DFT results

Task: estimate the DFT (PBE) result for Al1 Bi2 O6 Sc1 (P4/mmm, No. 123).
Answer: calculated density 7.940 g/cc, average nearest-neighbour interatomic distance 2.082 angstrom, a-axis length 3.968 angstrom, cell length c 7.783 angstrom and avg. NN distance at the Bi site (12 neighbors) 2.788 angstrom

Q: What does DFT (r2SCAN) give for ordered Ta1.5Nb1.5Ga2 (Amm2, No. 38)?
A: The formation energy per atom is -0.4 eV per atom.

Q: What does DFT (PBEsol) give for LiScNbS4 (P2/m)?
A: The mean atomic volume is 18 Å³ per atom.

Q: What does DFT (LDA) give for HfZrTi2Se8 (P3m1) (+2% biaxial strain in the (0001) plane)?
A: The density of states within about 0.4 eV of the Fermi energy is 0.367 states/eV per atom.

Task: estimate the MACE-MPA-0 (machine-learned potential) result for Sb5AlAs6 (P-4m2) (at 6 GPa).
Answer: mean atomic volume 28 Å³ per atom

Q: What does DFT (LDA) give for Cl4 Cr1 Fe1 (Cm, No. 8) (under biaxial strain of +2.4% in the (001) plane, other dimensions fixed)?
A: The theoretical Eg is 0.0 eV.

Task: estimate the DFT (PBEsol) result for a 2D form of Cd1 Cl4 Sn1.
Answer: EA 3.9 eV

Q: What does DFT (PBEsol) give for thortveitite-type In2Ge2O7 (uniaxially strained by +1% along [010])?
A: The CBM effective mass is 0.23 m_e.

Task: estimate the DFT (PBE) result for C2 Ge1 Li3 (Imm2, No. 44).
Answer: mean atomic volume 15 Å³ per atom

Task: estimate the DFT (PBE) result for Ni2 Pd1 Pt1 Si4 (Pm, No. 6) (biaxially strained by +2% in the (001) plane).
Answer: a-axis length 5.520 angstrom, cell length b 3.542 angstrom, cell length c 5.755 angstrom, calculated density 7.840 g/cc, average nearest-neighbour interatomic distance 2.371 angstrom and smallest first-neighbour distance of palladium 2.373 angstrom

Task: estimate the SevenNet-0 (machine-learned potential) result for Ge1 Ti1 Zn2 (P4/mmm, No. 123) (remark: without LO-TO splitting).
Answer: ω_max(Γ) 224 1/cm

Task: estimate the WC result for Cs-I.
Answer: density of states within about 0.2 eV of the Fermi energy 1.285 states/eV per atom and ⟨vF⟩ 5.353 10⁵ m/s

Q: What does DFT (PBE) give for CuNbO3 (R3c) (remark: doubtful)?
A: The CBM effective mass is 1.30 m_e.

Q: What does r2SCAN+D3(BJ) give for Pt1 S1 Se3 Sn1 (Pm, No. 6)?
A: The mean atomic volume is 23 Å³ per atom.

Task: estimate the DFT (PBE) result for Fe1 Pd1 (P63/mmc, No. 194).
Answer: intraband plasma energy for polarisation parallel to the c axis 4.983 eV, (ρλ)_avg over directions 9.423 10⁻¹⁶ Ω m², (ρλ)_ab 8.214 10⁻¹⁶ Ω m² and ρλ figure of merit for c-axis transport 13.35 10⁻¹⁶ Ω m²

Q: What does DFT (PBEsol) give for cubic GaN (biaxially strained by +3% in the (001) plane)?
A: The static k value is 11.
As measured, unstrained GaN (zincblende, F-43m) has a static permittivity of 9.4 (300 K).